DFT results

SrCo₂Ga₅ [Immm], neutral vacant gallium site (8-fold site), 32-atom cell, from the pure elements by PET-OMat-S (machine-learned potential) => formation energy 1.70 eV
Ru₂Co₃Al₅ [P4/mmm], neutral ruthenium antisite on the cobalt site (14-fold site), 40-atom cell, from the pure elements by GAM (remark: doubtful: it includes the strain energy of another functional's geometry) => formation energy -0.32 eV
Ti₃PtSi₄ [Pm], neutral vacant titanium site (site 2 of 3), 32-atom cell, from the pure elements by PET-MAD-S 1.6 (machine-learned potential) => formation energy 2.30 eV
GeAl₂O₄ [Ama2], neutral vacant germanium site, 42-atom cell, from the pure elements by HSE => formation energy 4.48 eV